First-principles data

## BIrNSr (P4/nmm), substitutional C impurity at the N site (C_N), 1 in 8
DFT (r2SCAN) results
lattice constant a: 3.785 Å
lattice constant c: 8.070 Å
mean distance from the doped site to its nearest neighbour: 1.468 Å
change in volume per atom: 0.789 %

## InPt₃ (C2/m)
DFT (r2SCAN) results
lattice constant a: 5.782 Å
lattice constant b: 5.782 Å
lattice constant c: 8.298 Å

## TaNb5Ir2 (P-4m2)
DFT (r2SCAN) results
lattice constant a: 5.140 Å
lattice constant c: 5.166 Å

## CrHf₂N₄Ti (I4̄m2)
DFT (r2SCAN) results
lattice constant a: 4.411 Å
lattice constant c: 8.738 Å

## Fe4Pt3Ni (C2/m), Co substituting for Pt (next to 8 Fe, 2 Ni and 2 Pt), 16.7% Co
DFT (PBEsol) results
lattice constant a: 8.186 Å
lattice constant b: 3.700 Å
lattice constant c: 7.382 Å
mean distance from the doped site to its 12 nearest neighbours: 2.561 Å
change in volume per atom: -2.481 %

## Lu₂O₄Sr (Cmcm), substitutional Ca impurity at the Sr site (Ca_Sr), 1 in 4
hybrid DFT (HSE06) results
lattice constant a: 3.290 Å
lattice constant b: 10.90 Å
lattice constant c: 10.94 Å
mean distance from the doped site to its 6 nearest neighbours: 2.508 Å
change in volume per atom: -1.232 %

## LiSe₂TlZn (P3m1)
r²SCAN+rVV10 results
lattice constant a: 4.138 Å
lattice constant c: 7.908 Å

## Ag₂F₅Mn (C2/c), substitutional Hg impurity at the Ag site (Hg_Ag), 1 in 8
hybrid DFT (HSE06) results
lattice constant a: 11.20 Å
lattice constant b: 5.809 Å
lattice constant c: 8.050 Å
mean distance from the doped site to its 8 nearest neighbours: 2.979 Å
change in volume per atom: 3.428 %